Computed values

| Formula | Space group | Theory | Enthalpy of formation [eV atom⁻¹] |
|---|---|---|---|
| hexagonal Fe₃GaNb₂ | #194 | r2SCAN meta-GGA | -0.19 |
| monoclinic Al₂LaY₆ | #12 | r2SCAN meta-GGA | -0.18 |
| orthorhombic La₁₁Pd₄Zn₉ | #65 | r2SCAN meta-GGA | -0.50 |
| trigonal CHfSnZr | #164 | r2SCAN meta-GGA | -0.86 |